First-principles data

orthorhombic GaIn₂P₃ (Imm2, orthorhombic), strained +3.38% in shear between [010] and [100] | PET-MAD-S 1.6 (machine-learned potential) | strain energy: 2.047 meV atom⁻¹ | τ: 0.804 GPa
Zn2SnGeO6 (C2/m), +2% uniaxial strain along [001] | rigid-ion Morse (force field) | strain energy: 3.414 meV atom⁻¹ | longitudinal stress in uniaxial tension (+) or compression (−): 4.654 GPa